DFT results

According to DFT-r2SCAN, ScTi [Pbcm] has a cell volume per atom of 21 Å3/atom.
According to r²SCAN+U, BaLa2CuO5 [I4cm] has an average Ba Bader charge of 1.56 e, an average La Bader charge of 2.07 e, an average Cu Bader charge of 1.04 e and an average O Bader charge of -1.35 e.
According to DFT-r2SCAN, LuPdSn [P-62m] has a K0 of 105 GPa.
At the DFT-r2SCAN level, La6AgAu3 [P21/m] shows a computed Eg^SOC of 0.00 eV.
At the DFT-r2SCAN level, Ba3Mg3Al8 [Immm] shows an optical dielectric constant (real part, 633 nm) of -0.86 and an optical dielectric constant (imaginary part, 633 nm) of 28.
According to r²SCAN+U, AgCoMnCl6 [P-31c] has a formation energy from the elements of -1.0 eV atom⁻¹.
According to r²SCAN+rVV10, Ce2PbAt2 [P-3m1] has a modulus of the Ce atomic spin moment with SO coupling of 1.06 Bohr magnetons.
According to DFT-r2SCAN, Bi(CO3)F [P-62m] has an EFG Vzz (Bi) of -11.1 ×10²¹ V/m², a Bi-site field-gradient asymmetry parameter of 0.34, a Bi quadrupolar coupling constant CQ (absolute value) of 113 MHz, a highest Bi NQR frequency of 18.7 MHz, an EFG Vzz (C) of 4.10 ×10²¹ V/m² and a C-site field-gradient asymmetry parameter of 0.12.